Calculated properties

Formula & Space group & Case & Method & Remark & Result \\
\hline
NiZnScMg & F-43m & - & HISS & - & bulk modulus K 86 GPa \\
SiGe3O8 & P-4 & +2.4% biaxial strain in the (001) plane & r2SCAN & without LO-TO splitting & ω_max(Γ) 1043 cm-1 \\
Ti3Cr2 & R-3m & - & SevenNet-0 (machine-learned potential) & doubtful: it relaxed to a cell whose proportions differ from the given one's by over 8%; without LO-TO splitting & ω_max(Γ) 249 cm-1 \\
Pt2Ba & Fd-3m & - & r2SCAN & - & electron-phonon mass enhancement parameter λ 0.338; conduction-electron mean free path at 300 K 9.364 nm \\
In2AuNi & P-3m1 & - & PET-OMat-S (machine-learned potential) & - & bulk modulus K 77 GPa \\
ordered LiSn0.5Ge0.5As & P1 & - & TASK & - & calculated E_gap 0.0 eV \\
BiCaBO4 & C2/m & - & SevenNet-l3i5 (machine-learned potential) & - & lowest zone-center optical phonon frequency (negative if imaginary) -29.44 cm-1 \\
RuPt2Mo4Nb & P-4m2 & - & vdW-DF-cx & doubtful: it includes the strain energy of another functional's geometry & formation energy -0.2 eV per atom \\
AlHfNi6 & P-6m2 & - & r2SCAN & - & density of states within about 0.2 eV of the Fermi energy 0.923 states/eV per atom \\
MoTiTa2P4 & P3m1 & - & PBEsol & without LO-TO splitting & ω_max(Γ) 416 cm-1 \\
Al3BN2Sb2 & Cm & - & PBEsol & - & formation energy -0.3 eV per atom \\
Al4GaN3As2 & R3m & - & MACE-MPA-0 (machine-learned potential) & without LO-TO splitting & ω_max(Γ) 748 cm-1 \\
WVN2 & Pmm2 & - & LDA & - & lowest zone-center optical phonon frequency (negative if imaginary) 221.3 cm-1 \\
ordered Cs0.5Rb0.5MgSb & P4mm & - & PBEsol & - & V/N 34 A^3/atom \\
Pt2LaMgP2 & P-3m1 & - & N12 & - & formation energy -1.0 eV per atom \\
Fe3Co4Ga & P4/mmm & - & PBEsol+DMFT & - & largest persistent d-electron local moment in the paramagnet 2.510 μ_B; maximum instantaneous local moment of a d shell 2.742 μ_B \\
CaSiTeO6 & P312 & - & r2SCAN & - & formation energy -2.3 eV per atom \\
ordered AgGe0.5Sn0.5 & P4/mmm & - & HSE06 & - & density of states within about 0.2 eV of the Fermi energy 0.302 states/eV per atom \\
Pt3CuAl2 & P3m1 & - & r2SCAN & without LO-TO splitting & ω_max(Γ) 404 cm-1 \\
Be4ZnS5 & R3m & - & PBEsol & - & formation energy -1.0 eV per atom \\
alpha-Ti & - & - & LDA & - & density of states within about 0.4 eV of the Fermi energy 1.389 states/eV per atom \\
MgBaTe2 & Pnma & - & PET-OMAD-S (machine-learned potential) & - & shear modulus (VRH average) 14.80 GPa; VRH-averaged elastic modulus E 38.15 GPa; highest Γ-point phonon frequency of the simulation cell 278.4 cm-1; Poisson's ratio (Hill) 0.289; polycrystalline longitudinal sound velocity 3.203 km s⁻¹; isotropic aggregate V_S 1.745 km s⁻¹ \\
In2GaScS6 & Pm & - & PBEsol & - & formation energy -0.9 eV per atom \\
PbGe9 & I-4m2 & - & PBEsol & - & lowest zone-center optical phonon frequency (negative if imaginary) 31.97 cm-1 \\
TaNb2TiC4 & Pmm2 & - & OFR2 & - & density of states within about 0.2 eV of the Fermi energy 0.345 states/eV per atom \\
Zn3Hg2CdS6 & Pmm2 & - & PET-OMat-S+D3(BJ) (machine-learned potential) & - & bulk modulus K 66 GPa \\
Sn8RhRu3 & P422 & - & MACE-MPA-0 (machine-learned potential) & without LO-TO splitting & ω_max(Γ) 173 cm-1 \\
Zn3HgCd3S7 & R3m & - & PBEsol & - & reciprocal of the direction-averaged inverse hole effective mass 0.344 m_0; shear modulus (VRH average) 21.89 GPa; VRH-averaged elastic modulus E 59.15 GPa; single-crystal elastic constant C11 97.21 GPa; single-crystal elastic constant C12 47.92 GPa \\
MgZr3Pt2PdAl2 & Amm2 & - & r2SCAN+SOC & - & density of states within about 0.2 eV of the Fermi energy 0.458 states/eV per atom \\
CuRuW2 & Cmmm & on the lattice of W2RuPt & r2SCAN & - & mean NN distance 2.757 angstrom; Cu-site bond length averaged over the 12 nearest neighbours 2.766 angstrom \\
Ba2CsO6At & R-3 & - & LAK & - & calculated E_g^dir 2.243 eV \\
ordered CaGa0.5Al0.5 & R3m & - & rVV10 & - & density of states within about 0.2 eV of the Fermi energy 0.634 states/eV per atom; average v_F 3.783 10⁵ m/s \\